First-principles data

* AgCuAsO4 (space group I-4): r2SCAN shifted to the HSE06 gap refractive index for 589 nm light polarised normal to the c axis 2.33, RI at 589 nm (along c) 2.00
* C2H3Cl3 (space group P21/c): r2SCAN+rVV10 shifted to the HSE06 gap principal refractive index at 589 nm (axis inclined 36° to c) 1.61, n (E ∥ b, λ = 589 nm) 1.72, refractive index at 589 nm for light polarized at 38° to a 1.75